Simulation summary

When Hf2TiSiO8 (Cmm2) is calculated with BEEF-vdW, the ΔEf is -3.12 eV/atom. When TaRuPtNi (Pmmm, orthorhombic) is calculated with BEEF-vdW, the ΔEf is -0.45 eV/atom. When TaMoIr2 (Pmmm, orthorhombic) is calculated with PBEsol, the ΔEf is -0.45 eV/atom. When Hg2Te2SeS3 (Cm, monoclinic) is calculated with LDA (remark: doubtful: it includes the strain energy of another functional's geometry), the ΔEf is -0.12 eV/atom. We ran r²SCAN on Hf3CN (R3m, rhombohedral) and found that its ΔEf is -1.28 eV/atom. When Cu2ZnSnS2Se2 (C2, monoclinic) is calculated with MACE-MPA-0 (machine-learned potential), the ΔEf is -0.43 eV/atom. When Fe5Al3 (Im-3m) is calculated with HSE06, the ΔEf is -0.12 eV/atom. We ran r2SCAN-L on Y6SnGeC2 (Fm-3m, cubic) and found that its ΔEf is -0.70 eV/atom. We ran SevenNet-l3i5 (machine-learned potential) on Au6In (P4/mmm, tetragonal) and found that its ΔEf is -0.02 eV/atom. We ran PET-OMat-S (machine-learned potential) on Pt2PdGa (P4/mmm) and found that its ΔEf is -0.39 eV/atom. When LuAu4In (Cmmm) is calculated with SOGGA11, the ΔEf is -0.52 eV/atom. We ran vdW-DF-cx on MnFe2Pb3 (Cmmm) (remark: doubtful: it includes the strain energy of another functional's geometry) and found that its ΔEf is 0.38 eV/atom.